Within r2SCAN+rVV10 with HSE06 band edges, a lead fluoride (111)/tetragonal hafnium oxide (101) junction is found to have a valence band discontinuity ΔE_v (positive if higher in PbF2) of -0.152 eV and a conduction band discontinuity ΔE_c (positive if higher in PbF2) of -1.03 eV.
a magnesium sulfide (100)/yttrium chromite (100) junction, lattice match 2 was studied in r2SCAN+rVV10 with HSE06 band edges, where its valence band discontinuity ΔE_v (positive if higher in MgS) equals 0.707 eV and its conduction band discontinuity ΔE_c (positive if higher in MgS) equals 0.109 eV.
Within r2SCAN+rVV10 with HSE06 band edges, a cubic carbon (100)/Ag3PSe4 (110) junction is found to have a valence band discontinuity ΔE_v (positive if higher in C) of -0.838 eV and a conduction band discontinuity ΔE_c (positive if higher in C) of 3.14 eV.
a lanthanum gallate (100)/zinc selenide (110) junction was studied in r2SCAN+rVV10 with HSE06 band edges, where its valence band discontinuity ΔE_v (positive if higher in LaGaO3) equals -2.82 eV and its conduction band discontinuity ΔE_c (positive if higher in LaGaO3) equals 0.340 eV.